Computed values

DFT-LDA run on GeSi2N4 (Pm), biaxially strained by -2.4% in the (100) plane finished: mean in-plane stress (negative in compression) = -10.86 GPa
DFT-LDA run on Ga2PBr (R3m) finished: computed min. direct gap = 1.381 eV
PET-OMAD-S+D3(BJ) (machine-learned potential) run on ordered AlSe0.5S0.5 (R3m) finished: modulus of rigidity (Hill average) = 23.78 GPa, aggregate Young's modulus Y (VRH) = 59.09 GPa, elastic stiffness coefficient c11 = 103.8 GPa, elastic stiffness coefficient c12 = 32.18 GPa, elastic stiffness coefficient c13 = 12.39 GPa, elastic stiffness coefficient c33 = 50.75 GPa
DFT (PBE) run on TiTaSi2 (Cmmm), biaxially strained by +1.6% in the (010) plane finished: volume = 16 Å^3/atom
DFT-LDA run on Zn2MgSe3 (Imm2) finished: B_0 = 64 GPa
PET-OMat-S (machine-learned potential) run on Al6P5As (P-4m2), at a pressure of 2 GPa finished: volume = 21 Å^3/atom
DFT (PBEsol) run on GaRu3 (P6_3/mmc) finished: magnetization M = 0.0 μB per atom
DFT (PBEsol) run on β-ZnP2O6, uniaxially strained by +1% along [010], zero transverse strain finished: strain energy = 0.108 meV per atom, uniaxial stress (+ tensile, − compressive) = 0.732 GPa